HSE06 ΔSCF on r2SCAN+rVV10 geometries predicts that a surface Al atom (bonded to 3 O, and to Cl of the adsorbate; 0.4 Å above the adsorbate-free surface's top heavy atom; one of 3 alike) beside reacted NbCl5 (split into Cl4Nb (on Al and O) and Cl (on Al)) on bare α-Al2O3(0001) (coverage 0.73 per nm²) (remark: its lab check passed, but had no case like this; its calibration, in a metal, may not carry over; other products may be lower) has an Al 2p3/2 core ionization energy (relative to the vacuum level of the surface with no adsorbate, calibrated using one experimental peak) of 78.97 eV.
PBEsol ΔSCF on r2SCAN+rVV10 geometries predicts that a surface Al atom (bonded to 6 Ni and 4 Al, and to O of the adsorbate; level with the adsorbate-free surface's top heavy atom; one of 2 alike) beside reacted H2O2 (split into 2 × OH (on Al and Ni)) on bare NiAl(110) surface (coverage 1.08 × 10¹⁴ cm⁻²) (remark: its lab check passed, but had no case like this; its calibration, in a metal, may not carry over; other products may be lower) has an Al 2p3/2 core-electron binding energy (CEBE) from E_F on a scale anchored to one measured line of 72.93 eV.
HSE06 ΔSCF on r2SCAN+rVV10 geometries gives a surface Al atom (bonded to 3 N, and to Cl of the adsorbate; level with the adsorbate-free surface's top heavy atom; Al-N 1.84 to 1.94 Å, Al-adsorbate Cl 2.24 Å; one of 2 alike) beside intact adsorbed TiCl4 on bare AlN(10-10) surface (coverage 1.08 × 10¹⁴ cm⁻²) (remark: its lab check passed, but had no case like this; partly dissociated, with a bond stretched by over 18%; its calibration, in a metal, may not carry over) an Al 2p3/2 core ionization energy (relative to the vacuum level of the surface with no adsorbate, calibrated using one experimental peak) of 78.69 eV.
PBEsol ΔSCF on r2SCAN+rVV10 geometries predicts that a surface Al atom (bonded to 6 Ru and 3 Al, and to S of the adsorbate; 0.2 Å below the adsorbate-free surface's top heavy atom) beside intact adsorbed thiophene on bare RuAl(110) surface (coverage 1.00 × 10¹⁴ cm⁻²) (remark: its lab check passed, but had no case like this; its calibration, in a metal, may not carry over; at best metastable, as a reacted form is lower) has an Al 2p3/2 core-electron binding energy (CEBE) from E_F on a scale anchored to one measured line of 72.25 eV.